DFT results

DFT (r2SCAN) predicts that tetragonal BLaNNi (100) (P4/nmm) (7.4 Å thick film) has a work function of 2.93 eV.
PET-OMAD-S (machine-learned potential) predicts that monoclinic ordered W$_{0.5}$Mo$_{0.5}$ (001) (P2$_1$/m) (5.1 Å thick film) has a γ$_{surf}$ of 3.50 J/m2.
DFT (PBEsol) gives orthorhombic GeO$_4$Zr (100) (Cmmm) (13.2 Å thick film) an electron affinity χ of 6.70 eV.
rVV10 predicts that rhombohedral ordered NaTa$_{0.5}$Nb$_{0.5}$O$_3$ (11-20) (R-3) (11.1 Å thick film) has a calculated direct band gap of 2.862 eV.
rev-vdW-DF2 gives a (001) film of PbS (roughly 12 Å in thickness, outermost Pb sites occupied by Hg) a work function of 5.65 eV.
DFT (PBE) predicts that trigonal AsGaInN (11-20) (P3m1) (3.8 Å thick film) has a mean nearest-neighbor separation of 2.051 Å, an extent of the slab's atomic coordinates along the surface normal of 2.982 Å and a smallest interatomic separation of 1.848 Å.
EAM (force field) predicts that the (001) surface of TiMo (P21/m) (20.2 Å film) has a γ$_{surf}$ of 1.68 J/m2.
In the lab, FeS (P4/nmm) shows a = 3.676, c = 5.032 Å (tetragonal, natural mineral, metal-rich M1.05S with some Ni and Co) and a density of 4.3 g/cm³ (mackinawite, natural mineral, minor Ni, calculated from X-ray cell). PBE+D3(BJ) predicts that tetragonal FeS (P4/nmm) has a unit cell dimension a of 3.566 Å, a lattice constant c of 4.863 Å, a calculated density of 4.720 g/cm^3, a mean nearest-neighbor separation of 2.156 Å and an avg. interlayer spacing of 4.863 Å.